| Crystal | Symmetry | Theory | Result |
|---|---|---|---|
| Ni$_9$Se$_2$S$_4$ | P321, #150 | r²SCAN | D$_{calc}$ 6.58 g/cm^3; E$_{hull}$ (compound itself excluded from the hull) 4 meV per atom; crystal binding energy relative to isolated atoms 4.30 eV per atom; D(E$_F$) 0.43 per eV per atom |
| MnAgSbO$_4$F$_2$ | P2$_1$/c, #14 | r2SCAN+U+rVV10 | D$_{calc}$ 6.29 g/cm^3; E$_{hull}$ (compound itself excluded from the hull) 42 meV per atom |